compound; symmetry; theory; remark; me* [m₀]
Ba₂ZrPtO₆; Fm3̄m; r2SCAN meta-GGA; doubtful; 0.42
scandium orthoaluminate (ScAlO₃); P2₁/m; vdW-DF-C09; -; 2.87
LiPbAs; P4/nmm; mBEEF; doubtful: the gap is so narrow that the bands may be inverted; 0.14
ScInN₂; Pmmn; r2SCAN+rVV10; doubtful; 0.72
AgCuZnSiSe4; I-4; TASK; -; 0.19
SrN₃I; P2₁/m; BEEF-vdW; -; 1.31
GaAl₄P₂As₃; I4̄m2; r2SCAN meta-GGA; doubtful; 0.33
KMg4P3; P4/mmm; DFT (PBEsol); -; 0.40
KHSe; Ama2; DFT (PBEsol); -; 0.45
LuInV₂O₈; I4̄; optB86b-vdW; doubtful; 1.45
TiSn2C3; P63mc; r2SCAN meta-GGA; -; 0.71
NaAg3Br3I; P4/mmm; SG4; -; 0.19
Sn3GeS4; Pm; rVV10; -; 0.27
antimony orthophosphate (SbPO₄); Cmcm; r2SCAN meta-GGA; -; 0.95
Mg₂BeHgTe₄; P4̄2m; r2SCAN+D3(BJ); doubtful; 0.16
MgCd₂STe₂; C2; DFT-LDA; doubtful: the gap is so narrow that the bands may be inverted; 0.07